Within r2SCAN+rVV10, Cl4CsOV (C2) is found to have a quadrupole coupling size (V) of 2.67 MHz, a highest NQR line (V) of 0.544 MHz, a field gradient Vzz (O) of -1.42 ×10²¹ V/m², a field gradient's asymmetry (O) of 0.64, a quadrupole coupling size (O) of 0.876 MHz and a highest NQR line (O) of 0.246 MHz.

Within r²SCAN, CsCl-type CdSc (remark: metallic, and in good metals electrons carry most of the heat) is found to have an electronic thermal conductivity by Wiedemann Franz at 300 K of 40 W/(m K), a bulk over shear modulus of 2.00, a longitudinal sound speed of 4.53 km/s, a transverse sound speed of 2.48 km/s, a mean sound speed of 2.76 km/s, a Debye temperature of 294 K and a minimum lattice thermal conductivity of 0.68 W/(m K).

AgCuY2 (Amm2) was studied in r²SCAN, where its electrons per atom (filled shells, Y 4d) equals 2.1, its band centre from the Fermi level (filled shells, Y 4d) equals -1.78 eV, its electrons per atom (filled shells, Cu 3d) equals 9.7, its band centre from the Fermi level (filled shells, Cu 3d) equals -3.20 eV, its electrons per atom (filled shells, Ag 4d) equals 9.7 and its band centre from the Fermi level (filled shells, Ag 4d) equals -5.69 eV.

Within r²SCAN, CrNi12Si3 (P4/mmm) is found to have a resistivity times mean free path along worst axis of 38.4 ×10⁻¹⁶ Ω m² and a spin polarisation of current of 18 %.

Within r2SCAN+rVV10, CsGdSe4 (P4/nbm) is found to have a volume of 29.5 Å³/atom.

Within r²SCAN, CaCuLuSSe2 (Cmcm) is found to have an energy above hull of 1 meV/atom, a cohesive energy of 4.81 eV/atom and a density of 6.06 g/cm³.

YIrSi2 (Immm) was studied in r²SCAN, where its states at the Fermi level equals 0.33 per eV per atom.

CaCl6Mn2 (C2/m) was studied in r2SCAN+U+rVV10, where its mean spins with what they induce (Mn) equals 5 μB.

Mg2Zn16Ga (R3m) was studied in r²SCAN, where its volume equals 15.4 Å³/atom.

Ca3C3S (P1) was studied in r²SCAN, where its energy above hull equals 94 meV/atom, its cohesive energy equals 5.39 eV/atom and its density equals 2.55 g/cm³.

IrPd8Pt2 (C2/m) was studied in r²SCAN, where its volume equals 14.9 Å³/atom.

Within r²SCAN, Hf5MgPd6 (Immm) is found to have a nearest neighbours (Hf–Pd) of 2.78 Å and a nearest neighbours (Mg–Pd) of 2.93 Å.

Within r²SCAN, Ni5Pt4 (I4/mmm) is found to have a sizes of spin moments (with spin-orbit coupling, Ni) of 0.97 μB, a sizes of spin moments (with spin-orbit coupling, Pt) of 0.34 μB and a net spin moment (with spin-orbit coupling) of 5.85 μB per formula unit.

Within r²SCAN, PaMoO5 (C2/c) is found to have an electrons per atom (filled shells, O 2p) of 4.7 and a band centre from the valence band top (filled shells, O 2p) of -4.58 eV.

C10H22Cl2CuN2 (C2) was studied in r2SCAN+rVV10, where its energy above hull equals 134 meV/atom, its cohesive energy equals 4.13 eV/atom and its density equals 1.64 g/cm³.

Within r²SCAN, the 121Sb Mössbauer spectrum of CoSbSe (P213) is found to have an isomer shift against InSb (Sb) of -0.91 mm/s, a quadrupole coupling (Sb) of -17.06 mm/s, a field gradient Vzz (Sb) of 38.9 ×10²¹ V/m² and a field gradient's asymmetry (Sb) of 0.00.